cadmium(II) iodide, neutral Cd monovacancy (V_Cd) in a sheet, 36-site supercell
functional: mBEEF
electron affinity: 6.86 eV

ordered AlAs0.4Sb0.6(010) (Cm, no. 8), film thickness 4.2 Å
functional: HSE06 hybrid DFT
electron affinity: 3.52 eV

strontium metatantalate, film, in (010) orientation,, ~8 Å thick, indexed on the ordered crystal's axes, outermost Ta replaced by V
functional: r2SCAN meta-GGA
electron affinity: 3.84 eV

sodium cyanamide(010) (C2/m, no. 12), film thickness 19.8 Å
functional: HSE06 hybrid DFT
electron affinity: 1.14 eV

magnesium zirconium nitride (MgZrN2) (Pnma, no. 62), (100) face, film thickness 9.6 Å
functional: HSE06 hybrid DFT
electron affinity: 1.96 eV

BiAs3 (R-3m), (0001) surface, 3.7 Å film
functional: v2-sregTM
electron affinity: 4.34 eV

SrCaNI(11-20) (R-3m, no. 166), film thickness 5.8 Å
functional: HISS
electron affinity: 2.12 eV

CaBi2O4 (Fdd2), (010) surface, 11.9 Å film
functional: SOGGA
electron affinity: 1.92 eV

ordered ReS0.5Se1.5 (P-1, no. 2), freestanding sheet, 3 layers thick
functional: optB88-vdW
electron affinity: 4.16 eV

sodium gallate(110) (I-42d, no. 122), film thickness 5.5 Å
functional: HSE06 hybrid DFT
electron affinity: 2.54 eV

ordered Sc2S2.5Se0.5(010) (C2/m, no. 12), film thickness 5.5 Å
functional: r2SCAN meta-GGA
electron affinity: 4.49 eV

lead tin selenide (PbSnSe2), freestanding sheet
functional: r2SCAN+rVV10
remark: doubtful
electron affinity: 5.01 eV